DFT results

1. Cr4AgZnS8 (I-4m2), point defect Ag_Cr^{0}, supercell size: 28 atoms: HSE06 near-Fermi-level density of states (DOS, window half-width ≈ 0.4 eV) 0.257 states/eV per atom, spin polarisation in the vicinity of the Fermi level 25.84 %, net μ_spin per cell 18.4 μB, maximum local spin moment 2.909 μB
2. SrPt4Ga2 (P42/mnm): r2SCAN+SOC near-Fermi-level density of states (DOS, window half-width ≈ 0.4 eV) 0.375 states/eV per atom
3. MgPt3 (Cmmm): r²SCAN near-Fermi-level density of states (DOS, window half-width ≈ 0.4 eV) 0.634 states/eV per atom
4. MnRh2Ga (Fm-3m), point defect Cu_Mn, 1 of 8 replaced: r²SCAN near-Fermi-level density of states (DOS, window half-width ≈ 0.4 eV) 0.556 states/eV per atom, spin polarisation in the vicinity of the Fermi level 49.46 %, net μ_spin per cell 31.82 μB, maximum local spin moment 3.877 μB